Calculated properties

crystal	symmetry	case	functional	remark	result
orthorhombic N2 O1 Si2	Cmc2₁	N_O center, charge 0, spin 1/2, about Cs symmetry, nucleus: N with 3 Si at 1.72 Å, 2.65 Å from the atom with the most spin, mean of 2 alike	PBEsol on HSE06 geometries	-	¹⁴N isotropic hyperfine coupling constant 7.68 MHz; dipolar hyperfine coupling T of ¹⁴N (A∥ = A_iso + 2T) 4.04 MHz; ¹⁴N quadrupole coupling constant e²qQ/h -1.57 MHz; integrated spin magnetization in the atom's Voronoi volume 0.077 electrons
beta-Si₃N₄	P6₃/m	Cr_Si center, charge 0, spin 1, about Cs symmetry, nucleus: N with 2 Si at 1.73 Å and 1 Cr at 1.83 Å, 1.83 Å from the atom with the most spin	r2SCAN on HSE06 geometries	in a test radical the isotropic part was over 25% off the all-electron value	¹⁴N isotropic hyperfine coupling constant -3.92 MHz; dipolar hyperfine coupling T of ¹⁴N (A∥ = A_iso + 2T) -0.45 MHz
wurtzite GaN	-	P_N-Hᵢ pair, charge 0, spin 1/2, about Cs symmetry, nucleus: N with 4 Ga at 1.94 to 1.96 Å, 4.93 Å from the atom with the most spin	DD-PBE0 on HSE06 geometries	this charge is never the stable one	¹⁴N isotropic hyperfine coupling constant 14.3 MHz; dipolar hyperfine coupling T of ¹⁴N (A∥ = A_iso + 2T) 1.91 MHz; ¹⁴N quadrupole coupling constant e²qQ/h 0.36 MHz; integrated spin magnetization in the atom's Voronoi volume 0.040 electrons
wurtzite AlN	-	V_N-Hᵢ pair, charge -1, spin 1/2, about C1 symmetry, nucleus: N with 4 Al at 1.85 to 1.94 Å, 4.85 Å from the atom with the most spin	PBEsol on HSE06 geometries	-	¹⁴N isotropic hyperfine coupling constant 15.4 MHz; dipolar hyperfine coupling T of ¹⁴N (A∥ = A_iso + 2T) 1.41 MHz; ¹⁴N quadrupole coupling constant e²qQ/h -0.29 MHz; integrated spin magnetization in the atom's Voronoi volume 0.037 electrons
c-BN	-	V_B-V_N pair, charge -1, spin 1/2, about Cs symmetry, nucleus: N with 4 B at 1.56 to 1.59 Å, 2.44 Å from the atom with the most spin	hybrid DFT (HSE06)	-	¹⁴N isotropic hyperfine coupling constant 7.22 MHz; dipolar hyperfine coupling T of ¹⁴N (A∥ = A_iso + 2T) 2.33 MHz; ¹⁴N quadrupole coupling constant e²qQ/h 0.09 MHz; integrated spin magnetization in the atom's Voronoi volume 0.036 electrons; N_s↑ − N_s↓ in the atom's PAW sphere 0.003 electrons; local p-channel spin population (PAW-sphere projection) 0.028 electrons
β-Ga₂O₃	C2/m	Nᵢ center, charge +2, spin 1/2, about C1 symmetry, nucleus: N with 2 O at 1.30 to 1.35 Å and 1 Ga at 1.98 Å, part of the defect and with the most spin	r2SCAN on HSE06 geometries	in a test radical the isotropic part was over 25% off the all-electron value	¹⁴N isotropic hyperfine coupling constant 59.9 MHz; dipolar hyperfine coupling T of ¹⁴N (A∥ = A_iso + 2T) 39.6 MHz
low quartz (SiO₂)	-	Mg_Si-N_O pair, charge 0, spin 1/2, about C1 symmetry, nucleus: N with 1 O at 1.34 Å, 1 Si at 1.79 Å and 1 Mg at 2.10 Å, part of the defect and with the most spin	PBEsol on HSE06 geometries	-	¹⁴N isotropic hyperfine coupling constant 19.4 MHz; dipolar hyperfine coupling T of ¹⁴N (A∥ = A_iso + 2T) 33.9 MHz; ¹⁴N quadrupole coupling constant e²qQ/h -5.88 MHz; integrated spin magnetization in the atom's Voronoi volume 0.651 electrons
monoclinic HfO₂	-	N_O-N_O pair, charge +1, spin 1/2, on the O site with 3 Hf at a mean 2.08 Å and the O site with 3 Hf at a mean 2.08 Å, about C1 symmetry, nucleus: N with 1 N at 1.36 Å and 3 Hf at 2.19 to 2.20 Å, part of the defect, 1.36 Å from the atom with the most spin	hybrid DFT (HSE06)	-	¹⁴N isotropic hyperfine coupling constant 3.69 MHz; dipolar hyperfine coupling T of ¹⁴N (A∥ = A_iso + 2T) 12.7 MHz; integrated spin magnetization in the atom's Voronoi volume 0.240 electrons; N_s↑ − N_s↓ in the atom's PAW sphere 0.004 electrons; local p-channel spin population (PAW-sphere projection) 0.150 electrons